Computed values

| formula | space group | system | functional | remark | substitution energy [eV] |
|---|---|---|---|---|---|
| tetragonal PrNi2Ge2 | I4/mmm | La_Pr defect, substituted fraction x = 1/5 | SOGGA | doubtful: it includes the strain energy of another functional's geometry | -0.14 |
| rhombohedral Ti2Hf2MoC5 | R-3m | vanadium replacing Hf, substituted fraction x = 1/8 | r²SCAN | - | 1.43 |